Computed values

Calculations on the band of the torsion of CH3 bonded to C (mixed with the Hf-N stretch of N bonded to two C and Hf; one mode per cell) at the reacting site after the step (O)2Hf(NEtMe)2* + H2O → (O)2Hf(NEtMe)(OH)* + HNEtMe (earlier: Hf(NEtMe)4 binds at O-H and loses NEtMe as HNEtMe, then the grafted group loses NEtMe as HNEtMe to another O-H) on a-SiO2 with 4.1 surface OH sites per nm² (supercell cross-section 1.5 nm²) with r2SCAN+rVV10 (remark: not checked against measurements; one small patch, and a learned potential made the glass; the product may have lower forms) yield an infrared intensity I⊥ (per cell, field perpendicular to the surface plane) of 0.7 km/mol.